Calculated properties

- cubic perovskite BaRuO3 (Pm-3m), on the lattice of SrRuO3: GGA-PBE density of states N(E) averaged over approximately E<sub>F</sub> ± 0.2 eV 0.546 states/eV per atom, spin polarization near E<sub>F</sub> -0.33 %, maximum spin magnetic moment on a single atom 0.830 μ_B
- Ba2ZrHfO6 (Fm-3m): GGA-PBEsol average electron effective mass 0.48 m0